Computed values

Al7P4As2Sb (P1, no. 1), fixed Ga7P4As2Sb cell
functional: DFT-PBEsol
mean NN distance: 2.387 Å
Al-site bond length averaged over the 4 nearest neighbours: 2.425 Å

ordered Ge0.3Si0.7 (Imm2, no. 44), (001)-plane biaxial strain: +1.6%, cell clamped out of plane
functional: DFT-PBEsol
mean NN distance: 2.395 Å
min. Si–1NN distance: 2.383 Å
longest Si bond length in the first coordination shell: 2.420 Å

Si11C (Cm), +1.5% shear strain between [010] and [001]
functional: DFT-r2SCAN
mean NN distance: 2.204 Å
min. Si–1NN distance: 1.977 Å
longest Si bond length in the first coordination shell: 2.442 Å

niobium molybdenum sulfide NbMo3S8 (Pmm2, no. 25), uniaxially strained by +4.5% along [001], zero transverse strain
functional: r2SCAN+D3(BJ)
mean NN distance: 2.421 Å
min. Nb–1NN distance: 2.441 Å
longest Nb bond length in the first coordination shell: 2.491 Å

La-Sc-In compound La2ScIn9 (P-3m1, no. 164), (0001)-plane biaxial strain: +3%, cell clamped out of plane
functional: DFT-PBEsol
mean NN distance: 3.232 Å
min. In–1NN distance: 3.194 Å
longest In bond length in the first coordination shell: 3.461 Å

La-Au compound LaAu (Cmcm, no. 63), under +6.75% shear between [100] and [001]
functional: DFT-r2SCAN
mean NN distance: 3.071 Å
min. Au–1NN distance: 3.071 Å
longest Au bond length in the first coordination shell: 3.275 Å

ReSeTe, nanosheet
functional: DFT-PBEsol
mean NN distance: 2.563 Å
out-of-plane distance between the outermost atoms: 3.191 Å
unit cell dimension a: 3.528 Å
Re-site bond length averaged over the 6 nearest neighbours: 2.589 Å

tungsten rhenium selenide WReSe4, nanosheet, both in-plane lattice constants changed by +3.6%
functional: DFT-r2SCAN
mean NN distance: 2.533 Å
out-of-plane distance between the outermost atoms: 3.609 Å
min. Re–1NN distance: 2.509 Å
longest Re bond length in the first coordination shell: 2.879 Å

CuS (P63/mmc), on the lattice of CuSe
functional: DFT-PBEsol
mean NN distance: 2.285 Å
mean first-shell distance ⟨R⟩ for the S site: 2.351 Å

ordered Sc0.5Ga0.25Al0.25N (P3m1, no. 156), fixed In2GaAlN4 cell
functional: DFT-PBEsol
mean NN distance: 2.007 Å
Sc-site bond length averaged over the 4 nearest neighbours: 2.090 Å

shandite-type Ni3Sn2S2 (R-3m), +3% biaxial strain in the (11-20) plane, other dimensions held
functional: DFT-PBEsol
mean NN distance: 2.331 Å
min. S–1NN distance: 2.173 Å
longest S bond length in the first coordination shell: 2.179 Å

yttrium scandium gallium nitride YSc2GaN4 (P4/mmm, no. 123), fixed YSc2InN4 cell
functional: DFT-PBE
mean NN distance: 2.184 Å
Ga-site bond length averaged over the 6 nearest neighbours: 2.275 Å

stannic oxide, nanosheet, uniaxially strained in-plane by +1%, normal to a shortest lattice vector
functional: DFT-PBEsol
mean NN distance: 2.094 Å
out-of-plane distance between the outermost atoms: 1.997 Å
min. Sn–1NN distance: 2.094 Å
longest Sn bond length in the first coordination shell: 2.109 Å
in-plane transverse strain: -0.272 %

T′-neodymium cuprate (I4/mmm, no. 139), (001)-plane biaxial strain: -3%, cell clamped out of plane
functional: DFT-PBE
mean NN distance: 2.129 Å
min. Cu–1NN distance: 1.916 Å
longest Cu bond length in the first coordination shell: 1.916 Å

Ruddlesden–Popper Li2SrNb2O7 (Cmcm, no. 63), (001)-plane biaxial strain: +1.5%, cell clamped out of plane
functional: DFT-PBE
mean NN distance: 2.033 Å
min. O–1NN distance: 1.875 Å
longest O bond length in the first coordination shell: 2.271 Å

ordered GeS0.5Se0.5, nanosheet, both in-plane lattice constants changed by +1%
functional: DFT-PBEsol
mean NN distance: 2.440 Å
out-of-plane distance between the outermost atoms: 2.484 Å
min. Ge–1NN distance: 2.368 Å
longest Ge bond length in the first coordination shell: 2.648 Å